Crystal  Space group  Method  Result
La3MgGaSe7  P6_3, hexagonal  r2SCAN+rVV10 shifted to the HSE06 gap  refractive index at 589 nm (across c) 2.86; refractive index at 589 nm (along c) 2.85
Li2SrOs2O7  I4/mmm, tetragonal  r2SCAN shifted to the HSE06 gap  refractive index at 589 nm (across c) 3.69; refractive index at 589 nm (along c) 2.72
Rb6CaO4  P6_3mc, hexagonal  r2SCAN shifted to the HSE06 gap  refractive index at 589 nm (across c) 1.80; refractive index at 589 nm (along c) 1.83
KNiScS3  P21/m  r2SCAN shifted to the HSE06 gap  refractive index at 589 nm (at 5° from b) 1.08; refractive index at 589 nm (at 30° from a) 2.26; refractive index at 589 nm (at 49° from c) 2.99